With r²SCAN, we obtain for the (103) surface plane of intermetallic Co₂Rh (I4/mmm) a γ_surf of 2.28 J/m².

Calculations on the (011̄2) surface plane of thorium hafnium oxide (Th₂HfO₆) (P3̄m1) with r²SCAN yield a γ_surf of 1.01 J/m².

With r2SCAN+rVV10, we obtain for the (111) surface plane of intermetallic MgAgBi (Pnma) a γ_surf of 0.59 J/m².

Calculations on the (011) surface plane of TmB₁₂C₂ (Imma) with r²SCAN yield a γ_surf of 2.32 J/m².

Calculations on the (101) surface of Sr2Al2TiO7 (P-421m) with r²SCAN yield a γ_surf of 1.02 J/m².

Calculations on the (110) surface plane of BaKr₂F₆ (C2/m) with r²SCAN yield a γ_surf of 0.16 J/m².

Calculations on the (112̄0) surface plane of CrTeI (R3m) with r2SCAN+rVV10 yield a γ_surf of 0.69 J/m².

With r²SCAN, we obtain for the (001) surface of Fe2Pd3CuAl6 (P4/mmm) a γ_surf of 1.70 J/m².

With r²SCAN, we obtain for the (001) surface of NiFe5B16N16S6 (C2) a γ_surf of 0.06 J/m².

With r²SCAN, we obtain for the (211) surface plane of intermetallic Ta₆NbBi (Pmm2) a γ_surf of 2.34 J/m².

With r²SCAN, we obtain for the (100) surface plane of intermetallic ScTiCo₆ (Fm3̄m) (remark: perhaps lowered by a distortion) a γ_surf of 1.99 J/m².

Calculations on the (111̄) surface plane of indium chromium oxide (In₂Cr₂O₇) (Cc) with r²SCAN (remark: may be polar) yield a γ_surf of 1.08 J/m².

Calculations on the (100) surface plane of ordered Cs₂SbI₁.₅Cl₄.₅ (P4mm) with r²SCAN (remark: may be polar) yield a γ_surf of 0.11 J/m².

With r2SCAN+rVV10, we obtain for the (101) surface plane of ordered Hg₀.₅Cd₀.₅Se (I4̄2d) a γ_surf of 0.46 J/m².

Calculations on the (210) surface plane of hafnium iron phosphide (HfFeP) (Pnma) with r²SCAN yield a γ_surf of 1.67 J/m².

With r²SCAN, we obtain for the (0001) surface plane of intermetallic Ni₂Cu₃ (P3̄m1) a γ_surf of 1.62 J/m².

With r2SCAN+rVV10, we obtain for the (101̄0) surface plane of Zr₂N₂Te (P6₃/mmc) a γ_surf of 1.05 J/m².

With r2SCAN+D4, we obtain for the (011̄5) surface plane of rhombohedral Sb (R3̄m) a γ_surf of 0.39 J/m².

With r²SCAN, we obtain for the (21̄1̄2) surface plane of beta-Nb₂C a γ_surf of 3.02 J/m².

With r²SCAN, we obtain for the (100) surface plane of niobium vanadium chromium arsenide (Nb₂VCrAs₄) (P2/m) a γ_surf of 1.25 J/m².

With r²SCAN, we obtain for the (101) surface plane of calcium magnesium nickel silicide (Ca₄MgNiSi₂) (I4/mcm) (spin polarization neglected) a γ_surf of 0.85 J/m².

With r2SCAN+U+rVV10, we obtain for the (001) surface of CdMnGeO4 (Imma) (another cut) a γ_surf of 1.27 J/m².

With r2SCAN+U, we obtain for the (112̄) surface plane of SrGdMnCrO₆ (P2₁) a γ_surf of 1.43 J/m².

With r²SCAN, we obtain for the (011̄1) surface plane of aluminum vanadium oxide (Al₃VO₇) (R3m) (remark: may be polar) a γ_surf of 1.41 J/m².

Calculations on the (101̄4) surface plane of Ca₃Pm₃TlSnN₂ (R3̄m) with r2SCAN+rVV10 yield a γ_surf of 1.18 J/m².

With r²SCAN, we obtain for the (0001) surface of MnIr3Ga2 (P-3m1) a γ_surf of 2.06 J/m².

With r²SCAN, we obtain for the (110) surface plane of SiO₂ (I4̄2d) a γ_surf of 1.07 J/m². In experiments on SiO2 (amorphous), the mean surface energy is 0.27 J/m² (surface enthalpy).

Calculations on the (11̄1) surface plane of intermetallic Sc₂Fe (P1̄) with r²SCAN (remark: perhaps lowered by a distortion) yield a γ_surf of 1.40 J/m².

With r²SCAN, we obtain for the (101̄5) surface plane of tungsten rhenium carbide (WRe₂C₂) (P6₃/mmc) a γ_surf of 3.97 J/m².

With r²SCAN, we obtain for the (120) surface plane of lithium aluminum telluride (LiAlTe₂) (Pna2₁) a γ_surf of 0.37 J/m².

Calculations on the (110) surface plane of molybdenum manganese carbide (MoMnC) (P4/mmm) with r²SCAN yield a γ_surf of 1.60 J/m².

Calculations on the (022̄1) surface plane of ordered SrMg₁.₅Zn₀.₅P₂ (P3̄m1) with r²SCAN yield a γ_surf of 0.58 J/m².